DFT results

Within HSE06 + SOC, the junction between Ge and Si0.53125Ge0.34375Sn0.125, pseudomorphic on Ge(001) is found to have a conduction band offset (Si0.53125Ge0.34375Sn0.125 relative to Ge) of -0.125 eV and a calculated band gap of Si0.53125Ge0.34375Sn0.125 of 0.850 eV. the junction between AlAs1−xPx (x = 0.1875) and InxAl1−xP (x = 0.4375), pseudomorphic on AlAs(001) was studied in HSE06 + SOC, where its conduction band offset (In0.4375Al0.5625P relative to AlAs0.8125P0.1875) equals 0.091 eV. the junction between Al0.4375Ga0.5625As0.4375P0.5625 and In0.1875Al0.8125As0.4375P0.5625, pseudomorphic on GaAs(001) was studied in HSE06 + SOC, where its conduction band offset (In0.1875Al0.8125As0.4375P0.5625 relative to Al0.4375Ga0.5625As0.4375P0.5625) equals -0.077 eV. Within HSE06 + SOC, AlAs/AlP0.75Sb0.25 on GaAs(001) (remark: the electron barrier from the first layer into the second and hole barrier from the first layer into the second missed their lab checks) is found to have a conduction band offset (AlP0.75Sb0.25 relative to AlAs) of -0.192 eV. Within HSE06 + SOC, the junction between In0.375Al0.5625Ga0.0625N and GaN, pseudomorphic on ZnO(10−10) (remark: the electron barrier from the first layer into the second missed its lab check) is found to have a conduction band offset (GaN relative to In0.375Al0.5625Ga0.0625N) of 0.380 eV. the junction between GaP1−xSbx (x = 0.25) and GaAs, pseudomorphic on GaAs(001) was studied in HSE06 + SOC (remark: the electron barrier from the first layer into the second and hole barrier from the first layer into the second missed their lab checks), where its conduction band offset (GaAs relative to GaP0.75Sb0.25) equals -0.297 eV. Within HSE06 + SOC, the junction between In0.4375Al0.3125Ga0.25P and InxAl1−xP (x = 0.6875), pseudomorphic on GaAs(001) is found to have a conduction band offset (In0.6875Al0.3125P relative to In0.4375Al0.3125Ga0.25P) of -0.023 eV. the junction between GaSb and AlAs1−xSbx (x = 0.75), pseudomorphic on GaSb(001) was studied in HSE06 + SOC, where its conduction band offset (AlAs0.25Sb0.75 relative to GaSb) equals 0.280 eV. GaP0.5625Sb0.4375/Ge on Ge(110) was studied in HSE06 + SOC (remark: this method failed a lab check: barrier for electrons), where its conduction band offset (Ge relative to GaP0.5625Sb0.4375) equals -0.286 eV. the junction between InxAl1−xP (x = 0.375) and InxAl1−xP (x = 0.625), pseudomorphic on GaAs(001) was studied in HSE06 + SOC, where its conduction band offset (In0.625Al0.375P relative to In0.375Al0.625P) equals 0.137 eV. the junction between AlP1−xSbx (x = 0.4375) and InP, pseudomorphic on InP(001) was studied in HSE06 + SOC (remark: the electron barrier from the first layer into the second and hole barrier from the first layer into the second missed their lab checks), where its conduction band offset (InP relative to AlP0.5625Sb0.4375) equals -0.323 eV. Within HSE06 + SOC, the junction between Si1−xGex (x = 0.9375) and InxGa1−xP (x = 0.375), pseudomorphic on AlAs0.5P0.5(110) (remark: this method failed a lab check: barrier for electrons) is found to have a conduction band offset (In0.375Ga0.625P relative to Si0.0625Ge0.9375) of 0.423 eV. Within HSE06 + SOC, AlP0.6875Sb0.3125/AlP0.4375Sb0.5625 on InP(001) (remark: the electron barrier from the first layer into the second and hole barrier from the first layer into the second missed their lab checks) is found to have a conduction band offset (AlP0.4375Sb0.5625 relative to AlP0.6875Sb0.3125) of 0.276 eV. Within HSE06 + SOC, the junction between AlAs and InxAl1−xP (x = 0.4375), pseudomorphic on GaAs(001) is found to have a conduction band offset (In0.4375Al0.5625P relative to AlAs) of 0.023 eV. Within HSE06 + SOC, Si0.5625Ge0.3125Sn0.125/Ge on Ge(001) (remark: the electron barrier from the first layer into the second missed its lab check) is found to have a conduction band offset (Ge relative to Si0.5625Ge0.3125Sn0.125) of 0.162 eV. Within HSE06 + SOC, the junction between GaAs1−xPx (x = 0.125) and In0.3125Al0.6875As0.3125P0.6875, pseudomorphic on GaAs(001) is found to have a conduction band offset (In0.3125Al0.6875As0.3125P0.6875 relative to GaAs0.875P0.125) of 0.059 eV. In0.3125Al0.5Ga0.1875As0.0625P0.9375/GaAs on GaAs(001) was studied in HSE06 + SOC, where its conduction band offset (GaAs relative to In0.3125Al0.5Ga0.1875As0.0625P0.9375) equals -0.141 eV. the junction between Al0.75Ga0.25P0.6875Sb0.3125 and InxAl1−xP (x = 0.4375), pseudomorphic on GaAs(001) was studied in HSE06 + SOC, where its conduction band offset (In0.4375Al0.5625P relative to Al0.75Ga0.25P0.6875Sb0.3125) equals 0.048 eV and its calculated band gap of In0.4375Al0.5625P equals 2.257 eV. Within HSE06 + SOC, the junction between In0.875Ga0.125P0.6875Sb0.3125 and In0.5625Ga0.4375As0.75Sb0.25, pseudomorphic on GaSb(001) is found to have a conduction band offset (In0.5625Ga0.4375As0.75Sb0.25 relative to In0.875Ga0.125P0.6875Sb0.3125) of -0.315 eV and a calculated band gap of In0.875Ga0.125P0.6875Sb0.3125 of 0.561 eV. Within HSE06 + SOC, the junction between In0.0625Al0.9375P0.4375Sb0.5625 and InP, pseudomorphic on InP(001) (remark: the electron barrier from the first layer into the second and hole barrier from the first layer into the second missed their lab checks) is found to have a conduction band offset (InP relative to In0.0625Al0.9375P0.4375Sb0.5625) of -0.542 eV. Within HSE06 + SOC, the junction between In0.25Al0.3125Ga0.4375P and InxAl1−xP (x = 0.4375), pseudomorphic on GaAs(001) is found to have a conduction band offset (In0.4375Al0.5625P relative to In0.25Al0.3125Ga0.4375P) of -0.011 eV. the junction between In0.3125Ga0.6875As0.3125Sb0.6875 and Al0.1875Ga0.8125As0.0625Sb0.9375, pseudomorphic on AlSb(001) was studied in HSE06 + SOC, where its conduction band offset (Al0.1875Ga0.8125As0.0625Sb0.9375 relative to In0.3125Ga0.6875As0.3125Sb0.6875) equals 0.407 eV and its calculated band gap of In0.3125Ga0.6875As0.3125Sb0.6875 equals 0.220 eV. Within HSE06 + SOC, AlAs0.625Sb0.375/Al0.25Ga0.75As0.375Sb0.625 on InP(001) is found to have a conduction band offset (Al0.25Ga0.75As0.375Sb0.625 relative to AlAs0.625Sb0.375) of 0.009 eV and a calculated band gap of Al0.25Ga0.75As0.375Sb0.625 of 1.030 eV. the junction between ZnxMg1−xS (x = 0.0625) and InxAl1−xP (x = 0.4375), pseudomorphic on Ge(110) was studied in HSE06 + SOC (remark: this method failed a lab check: barrier for electrons), where its conduction band offset (In0.4375Al0.5625P relative to Zn0.0625Mg0.9375S) equals -0.271 eV.